DFT results

Ga1 Mg2 O6 Sb1 (space group #146) was studied in DFT (r2SCAN), where its n(Sb 5p) per atom summed over filled states equals 1.1, its VBM-referenced center of mass of the occupied Sb 5p partial DOS equals -4.14 eV, its n(O 2p) per atom summed over filled states equals 5.2 and its VBM-referenced center of mass of the occupied O 2p partial DOS equals -1.86 eV.

Within hybrid DFT (HSE06), ZnInON (space group Pmc21) is found to have a computed E_gap of 1.34 eV.

Within r²SCAN+rVV10, As2 Ba3 S8 (space group #164) is found to have a cell volume per atom of 26.4 Å3/atom.

F1 O3 V1 Zn1 (space group #11) was studied in DFT (r2SCAN), where its cell volume per atom equals 10.9 Å3/atom.

Within DFT (r2SCAN), BaSrCa2Ni (space group P4/mmm) is found to have a μ_Ba of 0.16 μ_B and a μ_Ni of 0.36 μ_B.

Tl2Mn(H2P2O7)2·2H2O (space group #2) was studied in hybrid DFT (HSE06), where its computed min. direct gap equals 5.08 eV and its computed E_g (with SOC) equals 4.70 eV.

the Ba-Ni-Al compound Ba2Ni2Al (space group #15) was studied in DFT (r2SCAN) (remark: metallic, and in good metals electrons carry most of the heat), where its B/G equals 2.50, its longitudinal sound velocity v_L equals 2.87 km/s, its v_t equals 1.46 km/s, its Debye-averaged speed of sound equals 1.64 km/s, its Debye temperature (Θ_D) equals 165 K and its minimal lattice thermal conductivity (k_min) equals 0.37 W m⁻¹ K⁻¹.

Within DFT (r2SCAN), the Ca-In-Ga compound Ca4In2Ga (space group #166) is found to have an average Bader volume of Ca of 17.3 Å³, an average Bader volume of In of 56.3 Å³ and an average Bader volume of Ga of 34.2 Å³.

K3Bi2NpS6 (potassium bismuth neptunium sulfide) (space group #12) was studied in r²SCAN+rVV10, where its shortest Np–S distance equals 2.83 Å, its shortest Bi–S distance equals 2.85 Å and its shortest K–S distance equals 3.17 Å.

CsHo2Ag3Te5 (cesium holmium silver telluride) (space group #63) was studied in hybrid DFT (HSE06) (remark: 4f levels left out), where its computed E_gap equals 1.65 eV.

Rb3Mg2SnF9 (rubidium magnesium tin fluoride) (space group #164) was studied in r²SCAN shifted to the HSE06 gap, where its n(0) equals 1.56, its ε_∞ equals 2.44, its refractive index at 589 nm equals 1.58, its long-wavelength refractive-index anisotropy equals 0.005, its Δn at 589 nm equals 0.009 and its ν_d equals 39.

Within DFT (r2SCAN), the Sm-Co-In compound SmCoIn5 (space group #123) is found to have a cell volume per atom of 22.3 Å3/atom.